Relaxed structures from a DFT study of Li on In's site in InAl3As4 (P-43m)

They can include metastable forms and reference structures, such as a clean host or a free molecule. Learned potentials proposed many of the starting structures, and made any amorphous part.

A periodic cell (Al18As24In5Li, charge -2), relaxed in HSE06:
48
Lattice="-5.7807 -5.7807 5.7807 -5.7807 5.7807 5.7807 -5.7807 0 -11.5614" pbc="T T T"
As -10.05 -1.512 -7.29
As -7.291 1.501 -7.31
Al -8.714 2.923 -5.853
In -5.782 0.003 -5.808
Al -8.722 -2.935 -5.739
As -10.145 -4.353 -4.361
As -12.971 4.357 -4.369
As -7.284 -1.501 -4.285
As -10.058 1.526 -4.283
Al -11.524 -2.933 -2.942
Al -5.776 -2.872 -2.881
Al -8.678 0.01 -2.904
Al -11.627 2.92 -2.934
Al -2.837 0.061 -2.848
As -7.284 -4.275 -1.504
As -10.064 -1.499 -1.511
As -4.24 -1.507 -1.507
As -13.087 1.505 -1.509
As -7.282 1.51 -1.506
As -10.055 4.27 -1.534
Al -8.67 -2.876 -0.002
In -11.587 0 -0.007
In -5.751 0.002 -0.002
Al -8.67 2.913 -0.001
As -10.056 -4.277 1.499
As -13.099 -1.506 1.503
As -7.273 -1.497 1.505
As -10.059 1.509 1.501
As -4.251 1.505 1.503
As -7.283 4.273 1.527
Al -2.845 -0.063 2.842
Al -14.502 0.061 2.842
Al -11.564 -2.872 2.874
Al -5.817 -2.933 2.936
Al -8.661 0.01 2.896
Al -5.714 2.92 2.926
As -10.054 -1.502 4.278
As -7.281 1.525 4.277
As -7.194 -4.354 4.356
As -4.369 4.356 4.361
Al -8.617 -2.934 5.733
Li -5.778 -5.773 5.777
In -11.556 0.003 5.798
In -5.779 -0.01 5.777
Al -8.625 2.922 5.848
As -7.289 -1.512 7.284
As -10.05 1.501 7.304
Al -8.714 -0.062 8.713

A periodic cell (Al18As24In5Li, charge +1, net moment 3 μB), relaxed in HSE06:
48
Lattice="-5.7807 -5.7807 5.7807 -5.7807 5.7807 5.7807 -5.7807 0 -11.5614" pbc="T T T"
As -7.294 1.517 -7.28
Al -8.692 -2.91 -5.8
In -5.787 -0.009 -5.776
Al -8.672 2.897 -5.747
As -10.114 -4.324 -4.341
As -7.307 -1.523 -4.291
As -10.053 1.49 -4.283
Al -11.584 -2.914 -2.925
Al -8.671 -0.015 -2.899
Al -2.889 -0.016 -2.884
Al -11.51 2.893 -2.892
Al -5.782 2.876 -2.891
As -7.309 -4.281 -1.531
As -10.06 -1.532 -1.535
As -4.304 -1.504 -1.522
As -13.064 1.524 -1.531
As -7.293 1.495 -1.509
As -10.049 4.287 -1.502
Al -8.678 -2.902 -0.012
In -11.559 -0.014 -0.028
In -5.793 -0.005 0.006
Al -8.677 2.879 -0.009
As -10.053 -4.279 1.506
As -13.054 -1.502 1.505
As -7.296 -1.526 1.51
As -10.066 1.497 1.489
As -4.294 1.526 1.524
As -7.303 4.288 1.483
As -1.568 -1.554 1.555
Al -5.768 -2.901 2.895
Al -14.477 -0.01 2.852
Al -8.686 -0.012 2.877
Al -2.914 0.032 2.909
Al -11.581 2.877 2.869
Al -5.844 2.904 2.888
As -7.274 -4.289 4.293
As -10.052 -1.522 4.268
As -4.281 -1.509 4.272
As -7.304 1.489 4.266
In -11.571 -0.007 5.75
Al -8.691 2.888 5.729
Al -8.673 -2.897 5.796
In -5.79 0.001 5.775
Li -5.834 5.673 5.762
As -7.298 -1.503 7.283
As -10.066 1.51 7.266
Al -8.668 0.03 8.652
As -10.033 -1.524 10.024

A periodic cell (Al18As24In5Li, charge +1, net moment 1 μB), relaxed in DD-RSH-CAM:
48
Lattice="-5.7807 -5.7807 5.7807 -5.7807 5.7807 5.7807 -5.7807 0 -11.5614" pbc="T T T"
As -7.283 1.525 -7.286
Al -8.687 -2.914 -5.805
In -5.784 -0.012 -5.783
Al -8.668 2.918 -5.769
As -10.116 -4.343 -4.379
As -7.305 -1.523 -4.298
As -10.044 1.5 -4.298
Al -11.568 -2.925 -2.949
Al -8.667 -0.01 -2.909
Al -2.875 -0.022 -2.896
Al -11.498 2.884 -2.89
Al -5.773 2.875 -2.898
As -10.053 -1.537 -1.551
As -7.305 -4.284 -1.545
As -4.296 -1.505 -1.534
As -13.06 1.517 -1.535
As -7.283 1.492 -1.514
As -10.04 4.292 -1.514
Al -8.671 -2.902 -0.023
In -11.554 -0.02 -0.037
In -5.785 -0.009 0.003
Al -8.673 2.879 -0.019
As -10.042 -4.279 1.5
As -13.045 -1.506 1.499
As -7.292 -1.53 1.506
As -10.059 1.492 1.479
As -4.288 1.529 1.514
As -7.293 4.283 1.47
As -1.621 -1.595 1.6
Al -14.474 -0.006 2.83
Al -5.756 -2.903 2.883
Al -8.672 -0.007 2.872
Al -2.922 0.047 2.919
Al -11.575 2.876 2.858
Al -5.817 2.927 2.885
As -7.257 -4.295 4.28
As -10.033 -1.529 4.257
As -4.28 -1.509 4.271
As -7.283 1.499 4.254
In -11.566 -0.015 5.734
Al -8.694 2.877 5.711
Al -8.654 -2.902 5.788
In -5.787 0.004 5.772
Li -5.869 5.596 5.805
As -7.287 -1.504 7.275
As -10.061 1.503 7.252
Al -8.66 0.025 8.641
As -10.033 -1.478 10.03

A periodic cell (Al18As24In5Li, net moment 2 μB), relaxed in DD-RSH-CAM:
48
Lattice="-5.7807 -5.7807 5.7807 -5.7807 5.7807 5.7807 -5.7807 0 -11.5614" pbc="T T T"
As -7.338 1.489 -7.279
Al -8.661 -2.912 -5.853
In -5.795 -0.012 -5.806
Al -8.74 2.934 -5.83
As -7.306 -1.532 -4.295
As -10.074 1.517 -4.295
As -9.998 -4.243 -4.224
Al -11.611 2.941 -2.97
Al -11.635 -2.921 -2.891
Al -2.918 -0.077 -2.907
Al -8.698 -0.008 -2.924
Al -5.792 2.863 -2.894
As -13.06 1.494 -1.565
As -7.301 -4.303 -1.52
As -10.067 -1.541 -1.534
As -4.298 -1.547 -1.497
As -7.298 1.467 -1.511
As -10.078 4.239 -1.511
Al -8.682 -2.918 -0.009
In -11.58 -0.01 -0.029
In -5.778 -0.014 0.009
Al -8.681 2.861 -0.008
As -1.434 -1.367 1.403
As -10.063 -4.302 1.503
As -13.063 -1.54 1.479
As -7.295 -1.542 1.517
As -10.062 1.469 1.498
As -4.303 1.495 1.548
As -7.285 4.244 1.493
Al -5.729 -2.922 2.876
Al -14.447 -0.076 2.891
Al -8.663 -0.008 2.908
Al -2.874 -0.048 2.853
Al -11.575 2.863 2.875
Al -5.755 2.941 2.95
As -7.37 -4.245 4.211
As -10.056 -1.536 4.274
As -4.285 -1.507 4.267
As -7.291 1.52 4.28
Li -5.784 -5.748 5.758
Al -8.704 -2.91 5.834
In -11.564 -0.013 5.783
In -5.792 0 5.771
Al -8.622 2.935 5.818
As -7.296 -1.507 7.277
As -10.03 1.488 7.263
Al -8.707 -0.048 8.689
As -10.143 -1.375 10.138

A periodic cell (Al18As24In5Li, charge -1, net moment 1 μB), relaxed in DD-RSH-CAM with forces of up to 0.10 eV/Å left:
48
Lattice="-5.7807 -5.7807 5.7807 -5.7807 5.7807 5.7807 -5.7807 0 -11.5614" pbc="T T T"
As -7.298 1.512 -7.316
In -5.782 0.008 -5.801
Al -8.71 -2.924 -5.75
Al -8.657 2.884 -5.747
As -10.109 -4.391 -4.392
As -7.288 -1.5 -4.29
As -10.074 1.517 -4.262
Al -11.519 -2.957 -2.967
Al -5.778 -2.87 -2.887
Al -14.423 0.045 -2.917
Al -8.671 0.003 -2.9
Al -2.858 0.064 -2.858
Al -11.62 2.947 -2.93
As -15.773 -1.537 -1.562
As -7.272 -4.275 -1.504
As -10.052 -1.529 -1.536
As -4.251 -1.492 -1.51
As -13.056 1.525 -1.499
As -7.285 1.513 -1.509
As -10.057 4.286 -1.535
Al -8.66 -2.881 -0.004
In -11.556 -0.016 -0.028
In -5.765 0.009 0.001
Al -8.683 2.907 -0.014
As -10.055 -4.27 1.493
As -13.063 -1.488 1.52
As -7.275 -1.497 1.507
As -10.061 1.508 1.495
As -4.254 1.524 1.52
As -7.31 4.296 1.498
Al -2.856 -0.059 2.849
Al -11.552 -2.885 2.883
Al -5.823 -2.927 2.931
Al -8.67 0.005 2.886
Al -14.48 0.054 2.857
Al -5.832 2.893 2.883
As -7.177 -4.381 4.339
As -10.032 -1.523 4.274
As -4.268 -1.521 4.263
As -7.308 1.515 4.295
Al -8.605 -2.948 5.731
In -11.539 -0.012 5.777
In -5.763 -0.005 5.761
Al -8.64 2.947 5.839
Li -5.792 5.748 5.765
As -7.194 4.366 7.19
As -7.276 -1.518 7.272
As -10.066 1.523 7.28

A periodic cell (Al18As24In5Li, charge -2), relaxed in DD-RSH-CAM:
48
Lattice="-5.7807 -5.7807 5.7807 -5.7807 5.7807 5.7807 -5.7807 0 -11.5614" pbc="T T T"
Al -8.621 -0.057 -8.719
As -7.291 1.509 -7.302
In -5.785 0.006 -5.803
Al -8.719 2.923 -5.844
Al -8.721 -2.934 -5.742
As -10.142 -4.354 -4.362
As -12.971 4.355 -4.367
As -7.287 -1.502 -4.283
As -10.063 1.514 -4.282
Al -11.525 -2.934 -2.945
Al -5.777 -2.874 -2.88
Al -8.678 0.009 -2.9
Al -11.62 2.922 -2.933
Al -2.837 0.056 -2.847
As -7.287 -4.277 -1.504
As -10.064 -1.503 -1.515
As -4.248 -1.505 -1.505
As -13.085 1.508 -1.512
As -7.278 1.506 -1.502
As -10.057 4.275 -1.524
Al -8.67 -2.875 -0.002
In -11.584 0.003 -0.014
In -5.752 0.002 0.004
Al -8.67 2.91 -0.002
As -10.054 -4.277 1.5
As -13.089 -1.501 1.495
As -7.274 -1.499 1.507
As -10.062 1.507 1.499
As -4.254 1.508 1.507
As -7.282 4.277 1.517
Al -14.502 0.055 2.841
Al -11.566 -2.874 2.874
Al -5.815 -2.935 2.937
Al -8.662 0.01 2.895
Al -5.72 2.923 2.927
As -10.051 -1.507 4.275
As -4.265 -1.511 4.266
As -7.278 1.516 4.277
As -7.196 -4.354 4.356
As -4.369 4.356 4.362
Al -8.617 -2.934 5.737
Li -5.779 -5.772 5.779
In -11.552 0.004 5.792
In -5.778 -0.016 5.775
Al -8.621 2.923 5.839
As -7.292 -1.507 7.288
As -10.049 1.507 7.295
Al -8.719 -0.056 8.713

A periodic cell (Al18As24In5Li, charge +1, net moment 3 μB), relaxed in DD-RSH-CAM:
48
Lattice="-5.7807 -5.7807 5.7807 -5.7807 5.7807 5.7807 -5.7807 0 -11.5614" pbc="T T T"
As -7.297 1.518 -7.279
Al -8.693 -2.911 -5.802
In -5.788 -0.009 -5.775
Al -8.675 2.9 -5.749
As -10.113 -4.324 -4.34
As -7.309 -1.524 -4.291
As -10.052 1.491 -4.283
Al -11.586 -2.915 -2.926
Al -8.672 -0.015 -2.899
Al -2.888 -0.017 -2.883
Al -11.51 2.895 -2.895
Al -5.782 2.876 -2.89
As -7.31 -4.28 -1.533
As -10.06 -1.535 -1.537
As -4.303 -1.506 -1.522
As -13.065 1.525 -1.533
As -7.293 1.495 -1.509
As -10.048 4.286 -1.503
Al -8.678 -2.902 -0.012
In -11.56 -0.015 -0.03
In -5.793 -0.006 0.008
Al -8.677 2.88 -0.009
As -10.052 -4.279 1.507
As -13.054 -1.503 1.505
As -7.297 -1.528 1.512
As -10.065 1.497 1.489
As -4.293 1.527 1.526
As -7.303 4.287 1.484
As -1.565 -1.552 1.551
Al -5.766 -2.902 2.896
Al -14.478 -0.012 2.852
Al -8.685 -0.013 2.877
Al -2.911 0.03 2.906
Al -11.581 2.877 2.869
Al -5.843 2.906 2.89
As -7.273 -4.291 4.294
As -10.049 -1.524 4.267
As -4.28 -1.509 4.27
As -7.304 1.49 4.266
In -11.571 -0.008 5.749
Al -8.689 2.89 5.729
Al -8.672 -2.898 5.796
In -5.79 0.001 5.775
Li -5.834 5.678 5.764
As -7.3 -1.503 7.285
As -10.064 1.511 7.266
Al -8.671 0.028 8.654
As -10.039 -1.52 10.028
